First-principles data

Within transition-state theory with Eckart tunneling on ωB97M-V//ωB97X-D3(BJ), IrCl(CO)3 + H2 → IrH2Cl(CO)3 (gas phase, oxidative addition) (remark: this method missed its lab check on rates; may be far slower at low pressure) is found to have a log10 of the ratio of reaction rate to collision rate at 100 °C in the high-pressure limit of -9.6, a log10 of the ratio of reaction rate to collision rate at 200 °C in the high-pressure limit of -8.2, a log10 of the ratio of reaction rate to collision rate at 300 °C in the high-pressure limit of -7.4 and a log10 of the ratio of reaction rate to collision rate at 400 °C in the high-pressure limit of -6.7.

The reaction O-H* + Hf(MeCp)2Me(OMe) → O-Hf(MeCp)2Me* + MeOH (Hf(MeCp)2Me(OMe) = methoxo(methyl)bis(methylcyclopentadienyl)hafnium) on amorphous MoO3 with 4.1 × 10¹⁴ OH/cm² (model of Mo native oxide) (1.46 nm² surface unit cell, gas-phase pressure of 10 Pa) was studied in transition-state theory on rev-vdW-DF2//r²SCAN+rVV10 (remark: this method missed its lab check on sticking probabilities; a lower, reacted state exists; an upper limit; from a constrained structure, not a true saddle; one patch of a glass that a learned potential made; with estimated vibrations), where its log10 γ (γ = reaction probability per collision) at 250 °C equals -1.0.

The reaction MoOCl4 → MoOCl3* + Cl* at a full inhibitor layer of butanal (bound by butanal → C4H7O* + ½ H2; 5.6 per nm²), less one molecule per cell, on pristine TiN(100) (1.78 nm² surface unit cell, gas-phase pressure of 10 Pa) was studied in transition-state theory on r²SCAN+rVV10 (remark: not checked against measurements; from a constrained structure, not a true saddle; with estimated vibrations), where its log10 γ (γ = reaction probability per collision) at 400 °C equals 0.0.

The reaction [C4H9S]* + MoCl5 → Cl* + [C4H9S]MoCl4 at a full inhibitor layer of butanethiol (bound by BuSH + OH* → C4H9S* + H2O; 5.6 per nm²) on Cu2O(100) with 5.6 bridging OH per nm² (a model of copper's native oxide) (1.43 nm² cell, gas at 10 Pa) was studied in transition-state theory on optB88-vdW//r²SCAN+rVV10 (remark: not checked against measurements; a higher saddle may lie on the way; a surface atom is drawn up, over an unknown barrier; from a constrained structure, not a true saddle; includes a rearrangement of the surface; the top may be a constrained point on the way into the layer; with estimated vibrations), where its log10 γ (γ = reaction probability per collision) at 400 °C equals -20.5.

Within transition-state theory with Eckart tunneling on ωB97M-V//ωB97X-D3(BJ), the gas-phase reaction Si(CH3)3(N(CH3)2) + cyclo[OSiH2OSiH2] → Si(CH3)3(OSiH2OSiH2N(CH3)2) (second reactant: a molecular model of a siloxane ring of two Si; surface modeled: silica) (remark: not checked against measurements; overstated, as the saddle lies below the reactants) is found to have a log10 of the ratio of reaction rate to collision rate at 100 °C in the high-pressure limit of -8.0, a log10 of the ratio of reaction rate to collision rate at 200 °C in the high-pressure limit of -7.8, a log10 of the ratio of reaction rate to collision rate at 300 °C in the high-pressure limit of -7.7 and a log10 of the ratio of reaction rate to collision rate at 400 °C in the high-pressure limit of -7.5.

the gas-phase abstraction WH2Cp2 + Cl → WHCp2 + HCl was studied in transition-state theory with Eckart tunneling on ωB97M-V//ωB97X-D3(BJ) (remark: not checked against measurements; in ωB97M-V at 300 °C it's limited by collisions, so only an upper bound; overstated, as the saddle lies below the reactants; strong spin-orbit coupling is left out), where its log10 of the ratio of reaction rate to collision rate at 100 °C in the high-pressure limit equals 0.0, its log10 of the ratio of reaction rate to collision rate at 200 °C in the high-pressure limit equals 0.0, its log10 of the ratio of reaction rate to collision rate at 300 °C in the high-pressure limit equals 0.0 and its log10 of the ratio of reaction rate to collision rate at 400 °C in the high-pressure limit equals 0.0.

the abstraction reaction ZnCl2 + H → ZnCl + HCl in the gas phase was studied in transition-state theory with Eckart tunneling on ωB97M-V//ωB97X-D3(BJ), where its log10 of the ratio of reaction rate to collision rate at 100 °C in the high-pressure limit equals -5.3, its log10 of the ratio of reaction rate to collision rate at 200 °C in the high-pressure limit equals -4.4, its log10 of the ratio of reaction rate to collision rate at 300 °C in the high-pressure limit equals -3.8 and its log10 of the ratio of reaction rate to collision rate at 400 °C in the high-pressure limit equals -3.4.

Within transition-state theory with Eckart tunneling on ωB97M-V//ωB97X-D3(BJ), Rh(CH2CHCH2)3 + (CH3)2NNH2 → Rh(CH3N(CH3)NH)(CH2CHCH2)2 + CH3CHCH2 (protonolysis, gas phase) (remark: this method missed its lab check on rates) is found to have a log10 of the ratio of reaction rate to collision rate at 100 °C in the high-pressure limit of -17.1, a log10 of the ratio of reaction rate to collision rate at 200 °C in the high-pressure limit of -15.1, a log10 of the ratio of reaction rate to collision rate at 300 °C in the high-pressure limit of -13.8 and a log10 of the ratio of reaction rate to collision rate at 400 °C in the high-pressure limit of -12.8.